Computed values

We ran r2SCAN-D4/SMD//B3LYP-D4 with 12 explicit outer waters on the aqueous half-reaction [RuF3(H2O)3] + e⁻ ⇌ [RuF3(H2O)3]⁻ (remark: the method's mean absolute error on like measurements is 0.30 V) and found that its standard-state reduction potential referenced to SHE is -0.84 V.

When the aqueous half-reaction [Cu(C2H2O2S)(H2O)3] + e⁻ ⇌ [Cu(C2H2O2S)(H2O)2]⁻ + H2O (ligand, in any protonation state: thioglycolate) is calculated with PBE0-D3(BJ)/SMD//B3LYP-D4 with 12 explicit outer waters (remark: the method's mean absolute error on like measurements is 0.19 V), the standard-state reduction potential referenced to SHE is 0.09 V.

When the aqueous half-reaction [Pd(OH)2(H2O)4]²⁺ + 2 H⁺ + 2 e⁻ ⇌ [Pd(H2O)4]²⁺ + 2 H2O is calculated with ωB97M-V/C-PCM//B3LYP-D4 with no outer waters (remark: the same calculation in ωB97M-V/SMD missed its lab check), the standard-state reduction potential referenced to SHE is 1.96 V.

When the aqueous half-reaction [Cu(NH3)2(H2O)4]²⁺ + e⁻ ⇌ [Cu(NH3)2]⁺ + 4 H2O is calculated with LC-ωPBE-D3(BJ)/SMD//B3LYP-D4 with no outer waters and a literature proton hydration energy (remark: the same calculation in ωB97M-V/SMD missed its lab check; the method's mean absolute error on like measurements is 0.44 V), the standard-state reduction potential referenced to SHE is 0.96 V.

We ran LC-ωPBE-D3(BJ)/SMD//B3LYP-D4 with no outer waters and a literature proton hydration energy on the aqueous half-reaction [Sn(OH)2(H2O)4]²⁺ + 2 e⁻ ⇌ [Sn(OH)2(H2O)] + 3 H2O (remark: the same calculation in ωB97M-V/SMD missed its lab check; the method's mean absolute error on like measurements is 0.44 V) and found that its standard-state reduction potential referenced to SHE is 0.33 V.

When the aqueous half-reaction [PtCl3(OH)2(H2O)]⁻ + 2 H⁺ + 2 e⁻ ⇌ [PtCl3(H2O)]⁻ + 2 H2O is calculated with PBE0-D3(BJ)/SMD//B3LYP-D4 with 12 explicit outer waters (remark: the method's mean absolute error on like measurements is 0.19 V; a species may have a lower form), the standard-state reduction potential referenced to SHE is 1.18 V.

We ran PBE0-D3(BJ)/SMD//B3LYP-D4 with 12 explicit outer waters on the aqueous half-reaction [MoOF2(OH)2]⁻ + H2O + e⁻ ⇌ [MoF2(OH)4]²⁻ (remark: the method's mean absolute error on like measurements is 0.19 V) and found that its standard-state reduction potential referenced to SHE is -0.76 V.

We ran ωB97M-V/SMD//B3LYP-D4 with no outer waters on the aqueous half-reaction [SnCl4(OH)2]²⁻ + 2 H⁺ + 2 e⁻ ⇌ [SnCl4]²⁻ + 2 H2O (remark: this method missed its lab check; the method's mean absolute error on like measurements is 0.49 V) and found that its standard-state reduction potential referenced to SHE is 0.28 V.

When the aqueous-phase redox equilibrium [FeF2(H2O)4]⁺ + e⁻ ⇌ [FeF2(H2O)4]⁰ is calculated with LC-ωPBE-D3(BJ)/SMD//B3LYP-D4 with no outer waters and a literature proton hydration energy (remark: the same calculation in ωB97M-V/SMD missed its lab check; the method's mean absolute error on like measurements is 0.44 V), the standard-state reduction potential referenced to SHE is 0.77 V.

When the aqueous half-reaction [Co(C2H7NO)(H2O)4]³⁺ + e⁻ ⇌ [Co(C2H7NO)(H2O)4]²⁺ (ligand, in any protonation state: ethanolamine) is calculated with r2SCAN-D4/SMD//B3LYP-D4 with no outer waters and a literature proton hydration energy (remark: the same calculation in ωB97M-V/SMD missed its lab check; the method's mean absolute error on like measurements is 0.26 V), the standard-state reduction potential referenced to SHE is 1.49 V.

When the addition of one electron and one H⁺ to [VO2(H2O)4]⁺ to give [VO(OH)(H2O)4]⁺ in aqueous solution is calculated with r2SCAN-D4/SMD//B3LYP-D4 with 12 explicit outer waters (remark: the method's mean absolute error on like measurements is 0.30 V), the standard-state reduction potential referenced to SHE is 0.42 V.

We ran PBE0-D3(BJ)/SMD//B3LYP-D4 with no outer waters on the aqueous half-reaction [RuF2(OH)2(H2O)2] + H⁺ + e⁻ ⇌ [RuF2(OH)(H2O)3] (remark: the same calculation in ωB97M-V/SMD missed its lab check; the method's mean absolute error on like measurements is 0.38 V) and found that its standard-state reduction potential referenced to SHE is 0.51 V.